Within r²SCAN+D3(BJ), ordered BeBr$_{1.5}$I$_{0.5}$ (Cm) is found to have a harmonic mean of the directional hole effective masses of 2.660 m0.